First-principles data

When monoclinic zirconium oxide (space group P2₁/c) (+0.75% uniaxial deformation along [010]) is calculated with DFT-r2SCAN, the CBM effective mass is 1.37 mₑ.
We ran DFT-r2SCAN on a 2D sheet of titanium(II) bromide (TiBr₂) (+2.4% uniaxial strain along the shortest lattice vector) (remark: doubtful: the gap is so narrow that the bands may be inverted) and found that its CBM effective mass is 1.78 mₑ.
We ran rVV10 on Ge₂Sc₂Te₅ (space group P3̄m1) and found that its CBM effective mass is 0.52 mₑ.
When demicheleite-(Cl) (bismuth thiochloride) is calculated with r2SCAN+D3(BJ), the CBM effective mass is 0.66 mₑ.
When AlGa₂InS₆ (space group R3) is calculated with DFT-PBE, the CBM effective mass is 0.11 mₑ.
We ran DFT-PBEsol on SiCO₄ (space group P2) ((010) in-plane biaxial strain of -2.4%) and found that its CBM effective mass is 0.58 mₑ.
When AlScBi₂O₆ (space group R3) is calculated with DFT-PBEsol, the CBM effective mass is 0.56 mₑ.
When AlGa₂N₃ (space group P3̄m1) (at p = 8 GPa) is calculated with WC, the CBM effective mass is 0.29 mₑ.
We ran DFT-PBEsol on Al₂NP (space group P6̄m2) and found that its CBM effective mass is 0.15 mₑ.
When ZrHfGe₂O₈ (space group C2/m) (+1.5% axial strain along [010] at fixed cross-section) is calculated with DFT-r2SCAN, the CBM effective mass is 0.34 mₑ.
When a sheet of SnGeHf2O6 (+1% biaxial strain in its plane) is calculated with SCAN, the CBM effective mass is 1.11 mₑ.
We ran DFT-r2SCAN on ordered Ga₀.₅Al₀.₅Sb (space group P3m1) and found that its CBM effective mass is 0.08 mₑ.
When Zr4HfO10 (space group Immm) (at 6 GPa) is calculated with DFT-PBEsol, the CBM effective mass is 0.76 mₑ.
We ran PW91 on a 2D sheet of platinum(IV) selenide (PtSe₂) (uniaxial strain of +2.4% in the sheet plane, transverse to the shortest primitive vector, no Poisson relaxation) (remark: doubtful) and found that its CBM effective mass is 0.29 mₑ.
When indium orthoniobate (InNbO₄) (space group Cmmm) ((001) in-plane biaxial strain of +1%) is calculated with DFT (LDA), the CBM effective mass is 0.60 mₑ.
We ran DFT-PBE on magnesium germanium nitride (MgGeN₂) (space group P3m1) (remark: doubtful: the gap is so narrow that the bands may be inverted) and found that its CBM effective mass is 0.12 mₑ.
We ran DFT-PBE on ScAlN2 (space group P-6m2) and found that its CBM effective mass is 0.26 mₑ.
We ran DFT-PBEsol on ordered Ge₀.₇₅Si₀.₂₅O₂ (space group R3̄) (+1.6% axial strain along [11̄00] at fixed cross-section) and found that its CBM effective mass is 0.19 mₑ.
When AlGa₂In₂P₅ (space group R3m) is calculated with SCAN, the CBM effective mass is 0.12 mₑ.
When lead metatantalate (PbTa₂O₆) (space group Pnma) (+1.6% uniaxial deformation along [001]) is calculated with DFT-PBEsol, the CBM effective mass is 1.09 mₑ.
We ran DFT-PBEsol on HfSi₂O₆ (space group C222) (cell parameters taken from TiSi₂O₆) and found that its CBM effective mass is 0.58 mₑ.
When Ga2PAs (space group P-4m2) (+1% biaxial strain in the (100) plane, other dimensions held) is calculated with PW91, the CBM effective mass is 0.04 mₑ.
We ran GLLB-SC on ordered GeS₀.₂Te₀.₈ (space group Cm) ((001) in-plane biaxial strain of -1.2%) and found that its CBM effective mass is 0.28 mₑ.
We ran DFT-r2SCAN on TiZr₂HfO₈ (space group P2) (+1.5% shear, axes [010] and [001]) and found that its CBM effective mass is 0.94 mₑ.
We ran DFT-PBEsol on AlGa₅N₆ (space group R3) (-1% uniaxial deformation along [0001]) and found that its CBM effective mass is 0.20 mₑ.
We ran DFT-PBEsol on AgNaH₂O₂ (space group Pma2) ((010) in-plane biaxial strain of +2.4%) and found that its CBM effective mass is 0.66 mₑ.
When TiAl₂SrO₆ (space group R32) is calculated with DFT-PBEsol (remark: doubtful), the CBM effective mass is 1.56 mₑ.
We ran DFT-PBE on Sn₂ZnSrO₆ (space group R3) and found that its CBM effective mass is 0.21 mₑ.
When SnHfPb₂O₆ (space group Fm3̄m) (at p = 4.5 GPa) is calculated with optB88-vdW, the CBM effective mass is 0.28 mₑ.
When NbTaO₅ (space group Pm) (-2.25% axial strain along [100] at fixed cross-section) is calculated with DFT-PBE (remark: doubtful), the CBM effective mass is 0.53 mₑ.
We ran DFT-PBE on HfSnSc₂O₆ (space group R3̄) (at p = 3 GPa) and found that its CBM effective mass is 0.94 mₑ.
When a 2D sheet of bismuth trisulfide (Bi₂S₃) is calculated with DFT (LDA), the CBM effective mass is 0.31 mₑ.